Compound & Space group & Theory & Remark & Result \\
\hline
LaY14Sc & P4/mmm & DFT-r2SCAN & - & calculated band gap 0.00 eV \\
V2PdPt & Cmmm & DFT-r2SCAN & With all its spins parallel, the crystal lies 57 meV per spin above this order in r2SCAN, which is far less than in the model. So its spins don't follow the model, and none of these values can be relied on & mean spins with what they induce (V) 1.29 μB \\
MgRu$_{2}$Ge$_{2}$ & #127 & DFT-r2SCAN & - & mean Bader charge (Mg) 1.61 e; mean Bader charge (Ru) -0.75 e; mean Bader charge (Ge) -0.06 e \\
monoclinic C₅H₃AgN₆ & P2₁/c & r2SCAN+rVV10 & - & electron mass within layers 7.7 m_e; electron density of states mass 5.7 m_e; effective density of conduction states at 300 K 3.4e+20 per cm³; distance to the next conduction band 0.00 eV; hole mass 2.5 m_e; hole mass within layers 2.0 m_e \\
CoGeOS & #11 & r2SCAN+rVV10 & - & electron mass within layers 1.3 m_e; electron density of states mass 4.1 m_e; effective density of conduction states at 300 K 2.1e+20 per cm³; distance to the next conduction band of its spin 0.38 eV; hole mass 0.85 m_e; hole mass within layers 0.57 m_e \\
NaReH$_{2}$Cl$_{8}$ & #2 & r2SCAN+rVV10 & - & elastic constant (C44) 2.9 GPa; elastic constant (C55) 7.8 GPa; elastic constant (C66) 3.7 GPa; elastic constant (C14) -0.8 GPa; elastic constant (C15) 0.6 GPa; elastic constant (C16) -1.2 GPa \\
La3AcRu & C2/m & DFT-r2SCAN & - & width of hyperbolic range 0.00 eV; mean interband ε2 from 800 to 2500 nm 43 \\
La$_{5}$Ag$_{4}$Zn & #123 & DFT-r2SCAN & - & states at the Fermi level per eV per atom of its element (La 5d) 1.10; states at the Fermi level per eV per atom of its element (La 4f) 0.11; states at the Fermi level per eV per atom of its element (Ag 4d) 0.066; states at the Fermi level per eV per atom of its element (Zn 3d) 0.020 \\